First-principles data

monoclinic Ba2PrRuO6 (space group C2/m) / DFT (r2SCAN) / Weiss temperature neglecting the 4f magnetic moments: -206 K